First-principles data

formula; space group; functional; energy of formation [eV/atom]; experiment
Ra2FeTaO6; #123; PBE+U; -2.8; -
LiV4O5; P-1; r2SCAN+U; -2.3; -
SbSiI7; #147; r2SCAN+rVV10; -0.4; -
CrAsO4 (chromium arsenate); #109; r²SCAN; -1.8; CrAsO4 (phase not stated): formation enthalpy -1062.1 kJ/mol (298.15 K)
Rb2V2O3S2; C2/m; r2SCAN+rVV10; -2.0; -
Rb3LaF6; #163; r²SCAN; -3.5; -
LiMn2F5; P-1; PBE; -2.4; -
GaAlAs2; #115; r²SCAN; -0.5; -
KPdVF7; #15; r2SCAN+U; -2.6; -
YPt4Be4; P42/nmc; r²SCAN; -0.8; -
Lu3Ir7B2; #166; r²SCAN; -0.8; -
Tl2CuPdCl6; #11; r2SCAN+rVV10; -0.9; -
MnFeO2; #88; r2SCAN+U; -1.7; -
Lu3S4; #221; PBE; -1.9; -
CsRb(SCN)2; #25; PBEsol; -0.4; -
CoNiBe3; P4/mmm; r²SCAN; -0.3; -